Computed values

Crystal & Case & Theory & Remark & Isotropic hyperfine constant A$_{iso}$ of ¹¹⁵In [MHz] & Principal ¹¹⁵In hyperfine coupling constant of least magnitude [MHz] & A$_{mid}$(¹¹⁵In) (hyperfine principal value of intermediate magnitude) [MHz] & ¹¹⁵In hyperfine coupling tensor principal component (largest in magnitude) [MHz] \\
\hline
amorphous form of InGaZnO$_4$ & In atom (neighbours O at 2.04, 2.07, 2.11, 2.15 and 2.20 Å; nearest metal Ga at 3.19 Å; 4.93 Å from the defect) at an O vacancy holding one H (charge 0; as H on metal; the missing O was bonded to 2 Ga and 1 Zn; nearest metals Zn at 1.8 Å, Ga at 1.9 Å, Ga at 1.9 Å, Zn at 3.2 Å and In at 3.3 Å) & DFT-r2SCAN & not checked against measurements; a learned potential made the glass; it may ionize in a larger cell; this method's Ga and In couplings were 30 to 70% too small in two measured radicals; the isotropic part lacks core polarization; this form is never the stable one in HSE06 & 101 & 98.0 & 99.0 & 105 \\